Calculated properties

With DFT-r2SCAN, we obtain for tetragonal tin monophosphide (remark: metallic, and in good metals electrons carry most of the heat) an electronic thermal conductivity by Wiedemann Franz at 300 K of 86 W/(m K), a bulk over shear modulus of 1.57, a longitudinal sound speed of 4.70 km/s, a transverse sound speed of 2.76 km/s, a mean sound speed of 3.06 km/s, a Debye temperature of 323 K and a minimum lattice thermal conductivity of 0.72 W/(m K).

Calculations on triclinic C10H4F4O2 (space group P-1, #2) with r²SCAN with spin–orbit coupling yield a valence spin splitting of 0.00 meV, a valence spin splitting coefficient α of 0.00 eV Å, a conduction spin splitting of 0.00 meV and a conduction spin splitting coefficient α of 0.00 eV Å.

With r²SCAN+rVV10, we obtain for rhombohedral Rb3Bi3US8 (space group R-3m, #166) an electrons per atom (filled shells, U 5f) of 2.9, a band centre from the valence band top (filled shells, U 5f) of -0.71 eV, an electrons per atom (filled shells, S 3p) of 4.8 and a band centre from the valence band top (filled shells, S 3p) of -2.75 eV.

Calculations on chalcopyrite GaAlAs2 with r²SCAN shifted to the HSE06 gap yield a refractive index at long wavelengths of 3.05, an electronic permittivity of 9.28, a refractive index at 589 nm of 3.50, a birefringence at long wavelengths of 0.004, a birefringence at 589 nm of 0.006 and an onset of direct absorption at 1 per μm of 2.13 eV.